Calculated properties

vdW-DF-C09 gives an atomically thin sheet of CrPCl (double layer, interlayer rotation 180°, P at the Cr top site) (remark: doubtful) a work function of 6.30 eV. PBE predicts that LaCeCl6 (P-6, no. 174) has a net moment of 0.12 μB/atom. PBEsol predicts that CuRh (R-3m, no. 166) (superlattice with a 1 + 1 repeat) has a density of 10.94 g/cm³, a mean distance to the nearest neighbour of 2.593 Å, a lattice constant a of 2.637 Å, a lattice constant c of 12.59 Å, a mean distance from Rh to its 12 nearest neighbours of 2.615 Å and a mean distance from Cu to its 12 nearest neighbours of 2.615 Å. r²SCAN+D3(BJ) gives an atomically thin sheet of Bi2S3 (2L, parallel, top-layer S over bottom-layer Bi) a lattice constant a of 4.009 Å, a mean distance to the nearest neighbour of 2.772 Å, a height between the outermost atoms of 16.11 Å and a spacing of the two layers' centres of 9.502 Å.